Within GGA-PBE, Sb2O3 in Cmcm is found to have a net magnetic moment μ of 0.00 μ_B/atom.
Within r²SCAN, orthorhombic ScPd in No. 62 is found to have a net magnetic moment μ of 0.00 μ_B/atom.